amorphous SiO2 with 4.1 OH per nm², reaction O-H* + O-WCl5* → (O)2WCl4* + HCl (later ligand exchange; following O-H* + WCl6 → O-WCl5* + HCl; the grafted W is bonded to one O of the surface), 1.45 nm² cell
functional: transition-state theory on r2SCAN+rVV10
remark: this method missed its lab check on barriers; may be largely strain; one patch of a glass that a learned potential made
log₁₀ of the first-order rate constant for barrier crossing at 100 °C, in s⁻¹: -12.3
log₁₀ of the first-order rate constant for barrier crossing at 200 °C, in s⁻¹: -7.2
log₁₀ of the first-order rate constant for barrier crossing at 300 °C, in s⁻¹: -3.8
log₁₀ of the first-order rate constant for barrier crossing at 400 °C, in s⁻¹: -1.5

β-Si3N4(0001) functionalized with 6.0 NH2 and 6.0 NH per square nanometer, reaction N-SiI3* + NH3 → N-SiI2(NH2)* + HI (co-reactant's ligand exchange; following N-H* + SiI4 → N-SiI3* + HI; the grafted Si is bonded to one NH of the surface), in-plane supercell area of 1.50 nm²
functional: transition-state theory on HSE06-D3(BJ)//r2SCAN+rVV10 with a CCSD(T) cluster correction
remark: r2SCAN+rVV10 missed its lab check on barriers
base-10 log of the elementary-step rate constant, in s⁻¹, from the adsorbed initial state at 300 °C: 8.0
base-10 log of the elementary-step rate constant, in s⁻¹, from the adsorbed initial state at 400 °C: 8.8